First-principles data

Crystal & Symmetry & System & Method & Orientationally averaged effective hole mass (harmonic average) [m_e] & Strain energy [meV per atom] & Uniaxial stress σ (positive in tension) [GPa] \\
\hline
ordered In$_{0.75}$Al$_{0.25}$P$_{0.75}$As$_{0.25}$ & Aem2 & +1% uniaxial deformation along [010] & GGA-PBEsol & 0.159 & 0.616 & 0.903 \\